First-principles data

Within r2SCAN, ThCo$_2$Ge$_2$ [I4/mmm, tetragonal] is found to have a ΔH$_f$ of -0.57 eV per atom.
Within r2SCAN, Ir$_2$InB [Imm2, orthorhombic] is found to have an interband part of Im ε(ω) at a photon energy of 0.5 eV of 13, an interband part of Im ε(ω) at a photon energy of 0.75 eV of 22, an interband part of Im ε(ω) at a photon energy of 1 eV of 23, an interband part of Im ε(ω) at a photon energy of 1.25 eV of 26, an interband part of Im ε(ω) at a photon energy of 1.5 eV of 23 and an interband part of Im ε(ω) at a photon energy of 2 eV of 19.
La2MgPt2Zn3 [Cm] was studied in r2SCAN, where its average interband ε₂ between 800 and 2500 nm equals 32.
Am$_2$TiVO$_6$ [C2/m, monoclinic] was studied in r2SCAN+U, where its Ti–O nearest-neighbor distance equals 1.96 angstrom, its V–O nearest-neighbor distance equals 1.99 angstrom and its Am–O nearest-neighbor distance equals 2.41 angstrom.
Within r2SCAN+rVV10, CaIrBi$_2$ [P4/nmm, tetragonal] is found to have a real dielectric function ε$_1$(633 nm) of -3.6 and an imaginary dielectric function ε$_2$(633 nm) of 19.
Within r2SCAN+U shifted to the HSE06 gap, ZnCoF$_6$ [R$\bar{3}$, rhombohedral] is found to have a refractive index perpendicular to the c axis at 589 nm of 1.92 and a real part of the refractive index for E ∥ c at 589 nm of 1.94.
Sr$_2$PdMoO$_6$ [C2/m, monoclinic] was studied in r2SCAN, where its shear modulus μ equals 39.9 GPa, its elastic modulus (E) equals 108 GPa, its negative ratio of transverse to axial strain equals 0.36, its density ρ equals 5.79 g cm⁻³, its bulk modulus (K) equals 117 GPa and its universal anisotropic index equals 3.3.
Within r2SCAN, Sr$_3$Ag$_2$Sn$_7$ [P2/m, monoclinic] is found to have a density of states at the Fermi level with spin-orbit coupling of 0.33 per eV per atom.
Within r2SCAN, Ag2BeSnS4 [I-4] is found to have an effective mass of electrons in the (001) plane of 0.24 mₑ and an effective electron mass in the c direction of 0.22 mₑ.
Within r2SCAN+rVV10, Cs$_2$Ag$_2$MgBr$_6$ [R$\bar{3}$m, rhombohedral] is found to have a size of the Br NMR quadrupolar coupling C$_Q$ of 159 MHz and a Br NQR frequency ν$_{NQR}$ (highest line) of 80.8 MHz.
Within r2SCAN, LaCoAl11 [C2/m] is found to have a calculated band-gap energy of 0.00 eV.
Sc$_2$Cr$_4$In$_3$C$_3$ [C2/c, monoclinic] was studied in r2SCAN, where its electron occupation of the 5p subshell per indium atom equals 2.3, its centroid of the occupied In 5p PDOS (E$_F$ = 0) equals -3.23 eV, its electron occupation of the 2p subshell per carbon atom equals 3.4 and its centroid of the occupied C 2p PDOS (E$_F$ = 0) equals -3.70 eV.
AgH3F4 [R-3c] was studied in r2SCAN shifted to the HSE06 gap, where its static refractive index n(0) equals 1.46, its high-frequency dielectric constant equals 2.14, its n(589 nm) equals 1.47, its birefringence in the long-wavelength limit equals 0.037, its optical anisotropy Δn (589 nm) equals 0.037 and its Abbe number equals 84.
Within r2SCAN, Sc2CrTeO8 [Cmmm] is found to have a ratio of bulk modulus to shear modulus of 2.07, a longitudinal acoustic velocity of 8.14 km/s, a transverse speed of sound of 4.41 km/s, an average elastic wave velocity v$_m$ of 4.92 km/s, a Debye temperature of 653 K and a minimum lattice thermal conductivity of 1.9 W m⁻¹ K⁻¹.
BiUTe [P4/nmm, tetragonal] was studied in r2SCAN+rVV10, where its ρλ product along the least favorable axis equals 172 ×10⁻¹⁶ Ω m² and its current spin polarization equals -73 %.
Within r2SCAN+U, LiWP$_2$O$_7$ [P2$_1$, monoclinic] is found to have a lithium electric field gradient (V$_{zz}$) of 0.139 ×10²¹ V/m², an EFG asymmetry (Li) of 0.89, a size of the Li NMR quadrupolar coupling C$_Q$ of 0.134 MHz, a Li NQR frequency ν$_{NQR}$ (highest line) of 0.076 MHz, a tungsten electric field gradient (V$_{zz}$) of 4.66 ×10²¹ V/m² and an EFG asymmetry (W) of 0.84.